{"compound": "one Ru atom on free-standing monolayer 1H-WSe2 with two Se vacancies, one in each face and as close as they can be", "system": "where it lands, in a periodic sheet of 79 atoms", "method": "r2SCAN+rVV10", "HOMO energy referenced to vacuum at the atom-bearing face [eV]": -4.80, "E_LUMO vs. vacuum level on the side with the atom [eV]": -4.00}
{"compound": "Mn single atom + V_Se(top) in free-standing InSe monolayer", "system": "where it lands from above, in a periodic sheet of 63 atoms", "method": "HSE06+rVV10 on r2SCAN+rVV10 geometries", "HOMO energy referenced to vacuum at the atom-bearing face [eV]": -5.35, "E_LUMO vs. vacuum level on the side with the atom [eV]": -4.44}
{"compound": "one Au atom on free-standing monolayer 1H-WS2 with two S vacancies, one in each face and as close as they can be", "system": "where it lands, in a periodic sheet of 79 atoms", "method": "r2SCAN+rVV10", "HOMO energy referenced to vacuum at the atom-bearing face [eV]": -4.72, "E_LUMO vs. vacuum level on the side with the atom [eV]": -4.27}
{"compound": "one W atom on free-standing monolayer 1H-MoS2 with one S vacancy in the upper face", "system": "where it lands from above, in a periodic sheet of 80 atoms", "method": "HSE06+rVV10 on r2SCAN+rVV10 geometries", "HOMO energy referenced to vacuum at the atom-bearing face [eV]": -5.52, "E_LUMO vs. vacuum level on the side with the atom [eV]": -4.19}
{"compound": "one Pb atom on substrate-free monolayer 1H-MoS2 with a Mo-centred vacancy including three of its first-shell S atoms (cut from the top face)", "system": "where it lands from above, in a periodic sheet of 77 atoms", "method": "r2SCAN+rVV10", "HOMO energy referenced to vacuum at the atom-bearing face [eV]": -5.22, "E_LUMO vs. vacuum level on the side with the atom [eV]": -4.82}
{"compound": "one Al atom on free-standing monolayer 1H-MoS2 with one S vacancy in the upper face, at 6% biaxial tension", "system": "where it lands from above, in a periodic sheet of 80 atoms", "method": "r2SCAN+rVV10", "HOMO energy referenced to vacuum at the atom-bearing face [eV]": -5.68, "E_LUMO vs. vacuum level on the side with the atom [eV]": -5.57}
{"compound": "one Al atom on substrate-free monolayer 1H-WSe2 with a W-centred vacancy including three of its first-shell Se atoms (cut from the top face)", "system": "where it lands from above, in a periodic sheet of 77 atoms", "method": "r2SCAN+rVV10", "HOMO energy referenced to vacuum at the atom-bearing face [eV]": -4.90, "E_LUMO vs. vacuum level on the side with the atom [eV]": -4.50}
{"compound": "one In atom on free-standing monolayer 1H-MoS2 with one S vacancy in the top face, under 4% biaxial tensile strain", "system": "where it lands from above, in a periodic sheet of 80 atoms", "method": "HSE06+rVV10 on r2SCAN+rVV10 geometries", "HOMO energy referenced to vacuum at the atom-bearing face [eV]": -5.99, "E_LUMO vs. vacuum level on the side with the atom [eV]": -4.76}